Calculated properties

1. hydrogenated amorphous silicon carbide (SiC:H) with 42% H (modelled as Si40C44H60), reaction Si-C + HBr → Si-Br + H-C of one molecule with one Si-C bond, at one 1.92 Å bond picked as typical, with the attacked Si bonded to 4 C, and the leaving C to 2 H and 2 Si at angles of 103°, 109° and 120° to the bond: rev-vdW-DF2 on r2SCAN+rVV10 geometries (remark: not checked against measurements; the glass is a bond-switching model) energy of the molecule beside the bond before it reacts (relative to the free gas and the empty glass) 3.03 eV
2. LaAlO3 (amorphous), reaction La-O + CH3OH → La-OCH3 + H-O of one molecule with one La-O bond, at one 2.68 Å bond picked as typical, with the attacked La bonded to 6 O, and the leaving O to 1 Al and 3 La at angles of 92°, 100° and 141° to the bond: rev-vdW-DF2 on r2SCAN+rVV10 geometries (remark: not checked against measurements; a learned potential made the glass; other bonds change too; the search is unsure in glasses with a metal) energy of the molecule beside the bond before it reacts (relative to the free gas and the empty glass) 2.04 eV
3. Si4O5N2 (amorphous), reaction Si-N + H2 → Si-H + H-N of one molecule with one Si-N bond, at one 1.74 Å bond picked as typical, with the attacked Si bonded to 2 O and 2 N, and the leaving N to 3 Si at angles of 115° and 126° to the bond: PBE0-D3(BJ) on r2SCAN+rVV10 geometries (remark: not checked against measurements; a learned potential made the glass) energy of the molecule beside the bond before it reacts (relative to the free gas and the empty glass) 0.00 eV
4. amorphous SiO2 of ordinary density, built by bond switching, reaction Si-O + HCl → Si-Cl + H-O of one molecule with one Si-O bond, at one 1.64 Å bond picked for a low transition state, with the attacked Si bonded to 4 O, and the leaving O to 2 Si at an angle of 113° to the bond: r2SCAN on r2SCAN+rVV10 geometries (remark: not checked against measurements; the glass is a bond-switching model) energy of the molecule beside the bond before it reacts (relative to the free gas and the empty glass) -0.06 eV
5. non-crystalline silicon oxycarbide containing 9 atom % C but no H (simulation cell Si42C10O64), reaction Si-C + HCl → Si-Cl + H-C of one molecule with one Si-C bond, at one 1.97 Å bond picked for a low transition state, with the attacked Si bonded to 2 O and 2 C, and the leaving C to 4 Si at angles of 84°, 104° and 129° to the bond: PBE0-D3(BJ) on r2SCAN+rVV10 geometries (remark: not checked against measurements; the glass is a bond-switching model) energy of the molecule beside the bond before it reacts (relative to the free gas and the empty glass) -0.30 eV
6. borophosphosilicate glass with a 3:2:14 molar ratio of boron to phosphorus to silicon (model composition Si28B6P4O75), reaction P-O + H2S → P-SH + H-O of one molecule with one P-O bond, at one 1.57 Å bond picked as typical, with the attacked P bonded to 4 O, and the leaving O to 1 P and 1 Si at an angle of 123° to the bond: r2SCAN+rVV10 (remark: not checked against measurements; the glass is a bond-switching model) energy of the molecule beside the bond before it reacts (relative to the free gas and the empty glass) -0.33 eV
7. Ga2O3 (amorphous), reaction Ga-O + HF → Ga-F + H-O of one molecule with one Ga-O bond, at one 1.79 Å bond picked for a low transition state, with the attacked Ga bonded to 4 O, and the leaving O to 2 Ga at an angle of 103° to the bond: r2SCAN on r2SCAN+rVV10 geometries (remark: not checked against measurements; a learned potential made the glass; the search is unsure in glasses with a metal) energy of the molecule beside the bond before it reacts (relative to the free gas and the empty glass) -0.64 eV
8. amorphous Y2Si2O7, reaction Si-O + NH3 → Si-NH2 + H-O of one molecule with one Si-O bond, at one 1.67 Å bond picked as typical, with the attacked Si bonded to 4 O, and the leaving O to 2 Si at an angle of 123° to the bond: r2SCAN on r2SCAN+rVV10 geometries (remark: not checked against measurements; a learned potential made the glass; other bonds change too; the search is unsure in glasses with a metal) energy of the molecule beside the bond before it reacts (relative to the free gas and the empty glass) 2.38 eV
9. amorphous Zn2SiO4, reaction Zn-O + H2 → Zn-H + H-O of one molecule with one Zn-O bond, at one 2.01 Å bond picked for a low product, with the attacked Zn bonded to 5 O, and the leaving O to 1 Si and 2 Zn at angles of 95° and 140° to the bond: r2SCAN on r2SCAN+rVV10 geometries (remark: not checked against measurements; a learned potential made the glass; the search is unsure in glasses with a metal) energy of the molecule beside the bond before it reacts (relative to the free gas and the empty glass) 0.00 eV